First-principles data

HSE06 on r²SCAN geometries run on InGaZnO4 in a low-density amorphous state at 5.24 g/cm³, O atom (bonded to 2 In and 1 Zn; 3.83 Å from the defect) at interstitial H (charge -1; as a hydroxyl; nearest metals Zn at 2.4 Å, Zn at 2.4 Å, Ga at 2.7 Å, In at 3.0 Å and Zn at 3.4 Å) (remark: such values missed their lab check; a learned potential made the glass; metals trap two of the electrons, and in HSE06 such forms are almost never as stable as charge +1; includes a lasting rearrangement of the glass) finished: ¹⁷O NMR quadrupolar coupling parameter C_Q = 4.65 MHz